Calculated properties

[HSE06@PBE] MgZnCl₄ [P4̄m2, No. 115]: calculated smallest direct gap = 5.639 eV
[HSE06@PBE] HfZrS₄, two-dimensional (2D) nanosheet, uniaxial strain εxx = +3.6%, x ∥ shortest lattice vector: calculated smallest direct gap = 2.336 eV
[PBE0] BaFCl [F4̄3m, No. 216]: calculated smallest direct gap = 8.646 eV
[PBE0@PBE] AgAsO3 [R3m]: calculated smallest direct gap = 3.111 eV